First-principles data

At the DFT-PBE level, 1T-SnSe₂ (space group P3̄m1) (-3% uniaxial strain along [1-100]) shows a computed band gap of 0.2 eV. In the lab, unstrained SnSe2 (CdI2 type (C6), P-3m1) shows a band gap of 1.0 eV (indirect).

According to DFT-PBE, monoclinic ZrLi₂O₃ (+3% biaxial strain in the (001) plane) has a CBM effective mass of 0.81 m0.

According to SevenNet-l3i5+D3(BJ) (machine-learned potential), monoclinic Al₂GaSb₃ (space group Cc) has a heat of formation of -0.1 eV/atom.

According to MACE-MPA-0 (machine-learned potential), trigonal CrMo₂NbN₄ (space group P3̄m1) has a volume per atom of 10 Å^3/atom.

According to DFT (r2SCAN), orthorhombic CuMgP (space group Pnma) has a volume per atom of 15 Å^3/atom.

According to SevenNet-l3i5 (machine-learned potential), RuCoPtNi (space group Pmmm) has a volume per atom of 13 Å^3/atom.

At the HSEsol level, KLiTe (space group P4/nmm) (-1.5% biaxial strain in the (001) plane) shows a computed band gap of 3.3 eV.

According to MACE-MPA-0 (machine-learned potential), rhombohedral ZrSi₅N₈ (space group R3̄m) has an elastic constant C44 of 171.8 GPa.

According to GFN1-xTB (tight binding), trigonal MoSi₄C₅ (space group P3m1) (remark: without LO-TO splitting) has a highest phonon wavenumber at q = 0 (without LO–TO splitting) of 764 1/cm.

According to DFT-PBE, orthorhombic MnNbB₂ (space group Amm2) (spins alternating (001) planes) has a volume per atom of 10 Å^3/atom.

At the hybrid DFT (HSE06) level, B1 ZnO shows a computed band gap of 2.6 eV. When ZnO (phase not stated) is measured, the band gap is 3.2 eV (probably optical gap).

At the SevenNet-l3i5 (machine-learned potential) level, tetragonal Mg₂SrN₂ (space group P4mm) (-0.5% uniaxial strain along [100]) shows an E_strain of 0.182 meV per atom and a longitudinal stress in uniaxial tension (+) or compression (−) of -0.699 GPa.

According to MACE-MPA-0+D3(BJ) (machine-learned potential), GaAl3P3As (space group R3m) (+2% uniaxial strain along [0001]) has a volume per atom of 21 Å^3/atom.

According to DFT (r2SCAN), orthorhombic Sb₂Te (space group Cmce) (at 6 GPa) has a computed band gap of 0.0 eV.

According to DFT-PBE, rhombohedral Ta₂Si₃C₂Ge₃ (space group R3m) has a heat of formation of 0.3 eV/atom.

At the DFT-PBEsol level, SiGe (space group Cm) (-1.6% biaxial strain in the (010) plane) shows a computed direct band gap of 0.801 eV.

According to SevenNet-0 (machine-learned potential), trigonal Nb₆CN₂ (space group P312) has a bulk modulus B of 269 GPa.

At the DFT (LDA) level, SnPbZr2O6 (space group Pmm2) shows a m_h* (harmonic average over directions) of 0.526 m0.

At the DFT-PBEsol level, B1 HgTe (started as rocksalt) shows a polycrystalline longitudinal sound velocity of 2.926 km/s, a transverse sound velocity v_t of the polycrystalline aggregate of 1.402 km/s and a Θ_D (elastic) of 156.2 K. In experiments on HgTe (F-43m), the longitudinal speed of sound is 2.76 km/s (298 K). In experiments on HgTe (sphalerite, F-43m), the Debye temperature is 141 K.

At the DFT-PBE level, hexagonal CoCrMo₃Hf₉ (space group P6₃/mmc) shows an a of 8.652 Å and a unit-cell edge length c of 8.289 Å.

At the DFT-PBEsol level, Sr2NiMoO6 (space group Fm-3m) shows an a of 7.804 Å, a theoretical density of 5.951 g/cm3 and an avg. NN distance r_NN of 2.087 Å.

At the DFT-PBE level, a two-dimensional crystal of WSSe (remark: doubtful) shows an electron affinity (EA) of 3.4 eV.

At the PET-MAD-S 1.6 (machine-learned potential) level, tetragonal ZrHfC₂ (space group P4/mmm) (-1.2% uniaxial strain along [001]) shows an E_strain of 2.594 meV per atom and a longitudinal stress in uniaxial tension (+) or compression (−) of -5.532 GPa.

At the DFT-PBE level, orthorhombic Ti₂N₂O (space group Cmcm) (at 4 GPa) shows a computed band gap of 0.0 eV.